Computed values

crystal, space group, system, method, remark, surface energy [J/m2]
Cr3Al2Ge4, Pmmn, (001) surface, r2SCAN, -, 1.16
PbPt₂S₃, "P4₁2₁2, no. 92", (102) facet, r2SCAN, may be polar, 0.71
Fe₈Co₃Au, "P4/mmm, no. 123", (113) facet, r2SCAN, -, 2.31
MoBO₃, "R3̄c, no. 167", (101̄7) facet, r2SCAN, -, 1.36